Computed values

According to r2SCAN, the barium nitride BaN₂ [C2/c, #15] has a mean nearest-neighbour (NN) distance of barium for a coordination number of 10 of 2.913 Å.